Relaxed structures from a DFT study of interstitial H inside the layer in free-standing monolayer 1T-PtS2

They can include metastable forms and reference structures, such as a clean host or a free molecule. Learned potentials proposed many of the starting structures, and made any amorphous part.

A slab (HPt25S50, charge -1), relaxed in rev-vdW-DF2:
76
Lattice="17.756 0 0 -8.878 15.3771 0 0 0 18" pbc="T T F"
S 15.889 1.078 7.615
S 1.96 1.209 7.595
S 8.811 13.075 7.595
S 0.02 4.123 7.724
S 3.606 4.123 7.659
S 7.145 4.074 7.713
S -1.792 7.186 7.736
S 1.768 7.191 7.698
S 5.363 7.155 7.653
S 8.923 7.152 7.713
S 7.111 10.193 7.659
S -0.033 10.27 7.718
S 3.534 10.25 7.698
S 1.758 13.336 7.736
S 5.318 13.299 7.724
S 5.304 1.01 7.754
S 8.889 1.011 7.762
S 12.466 1.007 7.771
S 10.701 4.073 7.768
S 14.239 4.078 7.771
S 12.447 7.174 7.762
S -3.589 10.278 7.753
S 10.656 10.279 7.754
S -1.817 13.347 7.753
S -5.412 13.376 7.778
H 17.051 0.408 7.977
Pt 5.342 3.082 8.948
Pt 1.835 3.156 8.938
Pt 7.125 6.138 8.934
Pt 3.572 6.172 8.916
Pt 1.759 9.236 8.948
Pt 5.319 9.198 8.916
Pt 8.88 9.21 8.948
Pt 7.063 12.21 8.938
Pt 3.454 0.045 9.007
Pt 7.076 0.006 9.004
Pt -1.702 3.05 9.003
Pt 8.901 3.062 8.995
Pt 12.471 3.051 9.024
Pt -3.534 6.144 9.004
Pt 10.676 6.138 8.995
Pt 0.006 6.172 8.966
Pt -1.798 9.245 8.976
Pt 12.411 9.246 9.004
Pt -3.608 12.335 8.992
Pt -0.028 12.312 8.976
Pt 3.536 12.286 8.966
Pt 10.566 12.364 9.007
Pt 5.386 15.327 9.003
Pt 1.79 15.366 9.004
S 3.554 2.111 10.205
S 7.1 2.061 10.229
S -1.739 5.111 10.229
S 5.335 5.144 10.167
S 8.884 5.122 10.221
S 1.809 5.205 10.21
S -3.548 8.204 10.242
S -0.009 8.223 10.207
S 3.539 8.208 10.183
S 7.09 8.185 10.167
S 10.643 8.198 10.229
S 5.275 11.208 10.21
S 8.827 11.244 10.205
S -1.809 11.296 10.218
S 1.752 11.273 10.207
S -0.001 14.348 10.242
S 3.583 14.328 10.229
S 10.677 2.036 10.256
S 14.269 2.013 10.258
S 12.453 5.113 10.256
S -5.369 11.31 10.254
S -7.133 14.369 10.324
S -3.601 14.372 10.254
Pt 17.523 0.135 10.359
S 0.178 2.34 10.405
S 6.941 14.054 10.405
